DFT results

We ran r²SCAN, for the best-conducting or the mean polarisation on NiYSi [P63/mmc] (remark: above a zero of ε1 at 2.94 eV that is too damped to count) and found that its energy of the lowest plasmon for the best-conducting or the mean polarisation is 15.85 eV.
When BaAu2Sb2 [I4/mmm] is calculated with r²SCAN, for the best-conducting or the mean polarisation (remark: above a zero of ε1 at 2.43 eV that is too damped to count), the energy of the lowest plasmon for the best-conducting or the mean polarisation is 11.05 eV.